one-shot HSE06 on r²SCAN+rVV10 orbitals and geometries gives a free-standing (100) film of 12 cation layers cut from antipolar orthorhombic (Pbca) ZrO2 (indexed on a 10.1 × 5.3 × 5.1 Å cell, bare) (remark: not checked against measurements; the k-mesh can miss a band edge) an Eea relative to the bulk conduction-band edge (mean of both sides) of 2.90 eV. HSE06 on r²SCAN+rVV10 geometries predicts that a free-standing (111) film of 2 cation layers cut from polar orthorhombic (Pca21) Hf0.5Zr0.5O2 (polar axis c, Hf and Zr in alternate planes, 1×2 cell, with 1 × (O²⁻ added on the positive face and O²⁻ taken off on the negative face) per 91 Å² cell) (remark: not checked against measurements; it may have no barrier to the lower form; only metastable; the k-mesh can miss a band edge) has an electron affinity E_vac − EC (bulk EC, surface with positive bound polarization charge) of 2.42 eV and a bulk-based EA of the negatively polarized surface of 1.97 eV. one-shot HSE06 on r²SCAN+rVV10 orbitals and geometries predicts that a free-standing (110) film of 8 cation layers cut from polar orthorhombic (Pca21) HfO2 (polar axis c, in-plane lattice relaxed, with areas as cut, bare) (remark: not checked against measurements; the k-mesh can miss a band edge) has an Eea relative to the bulk conduction-band edge (mean of both sides) of 0.80 eV.